gaseous RuO3⁻, doublet, anion of: ruthenium trioxide by ωB97X-D3(BJ) -> Hirshfeld charge on the Ru atom 0.43 e, least positive Hirshfeld charge on one O atom -0.49 e, most positive Hirshfeld charge on one O atom -0.45 e, Hirshfeld spin population on the Ru atom 0.50, lowest Hirshfeld spin population on one O atom -0.12, highest Hirshfeld spin population on one O atom 0.32
the reaction Al(CH3)3Cl* + WOCl3* → Al(CH3)2Cl* + WO(CH3)Cl3* on W(110) by harmonic transition-state theory on RPBE//rev-vdW-DF2 (remark: a bond is so stretched that an adsorbate may be little more than its pieces; the barrier may be far too high, as the path may not begin at the reactant's lowest pose; only an estimate, as no saddle converged; further bonds break past the saddle) -> log10 of the forward rate constant in s⁻¹ (200 °C, per site at unit coverages) -17.7, log10 of the forward rate constant in s⁻¹ (300 °C, per site at unit coverages) -12.1, log10 of the forward rate constant in s⁻¹ (400 °C, per site at unit coverages) -8.1
zinc-blende InP in F-43m, As on In's site, in its lowest form at each charge by DFT-r2SCAN -> isotropic principal value of the elastic dipole (positive if it expands the crystal) (charge 0) 0.3 eV
reaction Ru(PhEt)(chd)* → Ru(PhEt)* + chd* on Ru(0001) precovered with 1.3 PhEt per nm², 1.59 nm² cell, PhEt: ethylbenzene, chd: 1,3-cyclohexadiene by harmonic transition-state theory on optB88-vdW//rev-vdW-DF2 (remark: the same calculation in rev-vdW-DF2 missed its lab check on clean surfaces' barriers; the path may rise further; any barrier to entering the layer is left out; only an estimate, as no saddle converged; may be too fast, as any rise to the separated fragments isn't counted) -> log10 of the reaction probability per collision from the gas (300 °C, if the layer doesn't block it) -1.0
In-Ga-Zn oxide (amorphous, 5:1:6 metal atomic ratio), O atom (bonded to 2 In and 2 Zn; 2.92 Å from the defect) at interstitial H (charge -1; as a hydroxyl; nearest metals Zn at 2.3 Å, Zn at 2.3 Å, Zn at 2.5 Å, In at 2.6 Å and Ga at 2.7 Å) by LAK on r2SCAN geometries (remark: such values missed their lab check; a learned potential made the glass; it may ionize in a larger cell; metals trap two of the electrons, and in HSE06 such forms are almost never as stable as charge +1; includes a lasting rearrangement of the glass; the sign means little, as η is near 1) -> quadrupole coupling C_Q of ¹⁷O -3.96 MHz
tetragonal LuAu4 in I4/m, no. 87, r2SCAN-optimized geometry by DFT-HSE06 -> mean Fermi velocity 10.2 ×10⁵ m/s
4H-SiC in P63mc, Cl on C's site next to P on C's site, 4H polytype, charge -1, C1 symmetry, local vibrational mode: the highest of 2, in a phonon gap by DFT-r2SCAN (remark: its lab check passed, but had no case like this) -> isotope shift of the harmonic wavenumber (³⁰Si in place of ²⁸Si at a Si 2.09 Å from the defect's P) -4.0 cm-1
a-SiC:H (42 at.% H, Si40C44H60), reaction Si-C + H2O → Si-OH + H-C of one molecule with one Si-C bond, average of 3 typical bonds by PBE0-D3(BJ) on r2SCAN+rVV10 geometries (remark: barely checked against measurements; the glass is a bond-switching model; probably about 0.2 eV too low, to judge by coupled cluster on molecules) -> transition-state energy (relative to the free gas and the empty glass) 2.67 eV, activation barrier (from the molecule's lowest state beside the bond) 2.93 eV
clean Cu(111), S atom (bonded to 3 Cu of the surface) of adsorbed atomic S, at a coverage of 1.14/nm² by RPBE ΔSCF on r2SCAN+rVV10 geometries -> core-level S 2p3/2 binding energy (from the Fermi level, calibrated to one measured line) 160.79 eV
gas-phase proton-transfer reaction SiHCl3 + HCl → SiCl4 + H2 by r2SCAN-D4//ωB97X-D3(BJ) -> reaction enthalpy at 298 K -80.9 kJ/mol
decomposition of adsorbed CH2C to adsorbed CH2 and adsorbed atomic carbon on the Ir(211) surface by RPBE//rev-vdW-DF2 -> activation barrier from the adsorbed reactant 1.78 eV
Sr/Hf co-substituted wurtzite GaN with cation-site fractions of 12.5% Sr and 12.5% Hf, cell and ions relaxed to zero stress, single Ga36Sr6Hf6N48 SQS cell by r2SCAN+rVV10 -> effective coordination number of N 3.5, mean bond length of N 1.978 Å
monoclinic ZrO2 in P2_1/c, no. 14, Se at the O position (Se(O)), charge-state-specific ground-state geometry by DFT-r2SCAN (remark: not checked against measurements) -> relaxation volume (charge 0) 4.4 Å³, slope of the formation energy with tensile biaxial strain in the (001) plane (charge 0) -331 meV/%, slope of the formation energy with tensile strain under uniaxial stress along [100] (charge 0) -11 meV/%
gas-phase reaction Ti(NH2)(OMe)3 → Ti(OMe)3 + NH2 by a collision-limit estimate on ωB97M-V//PBE0-D3(BJ) (remark: not checked against measurements) -> log10 of an upper bound on the high-pressure rate constant in s⁻¹ (200 °C) -16.0, log10 of an upper bound on the high-pressure rate constant in s⁻¹ (300 °C) -9.7, log10 of an upper bound on the high-pressure rate constant in s⁻¹ (400 °C) -5.4
the aqueous cleavage of the Si-O bond of SiF3-OSO2OH (a cluster model of SiO2 in sulfuric acid) by F⁻, 3 further explicit waters, etchant at 1 mol/L, associative path by ωB97M-V/SMD//B3LYP-D4 (remark: this method missed its lab check) -> Gibbs energy of the reactant complex relative to the separated reactants (25 °C) -77.0 kJ/mol, Gibbs energy of the first transition state relative to the separated reactants (Si-F forms and H transfer, 25 °C) -70.9 kJ/mol, Gibbs energy of the first intermediate relative to the separated reactants (adduct, 25 °C) -120.1 kJ/mol, Gibbs energy of the second transition state relative to the separated reactants (Si-O forms and H transfer, 25 °C) -103.0 kJ/mol, Gibbs energy of the second intermediate relative to the separated reactants (adduct, 25 °C) -129.7 kJ/mol, Gibbs energy of the third intermediate relative to the separated reactants (adduct, 25 °C) -109.6 kJ/mol
HNMe2 adsorbed on fluorinated bixbyite In2O3(111), with 3.4 bridging F per nm², adsorbed as the whole molecule, 0.56 per square nanometre by HSE06-D3//r2SCAN+rVV10 (remark: not checked against measurements) -> adsorption energy (negative if bound) -1.57 eV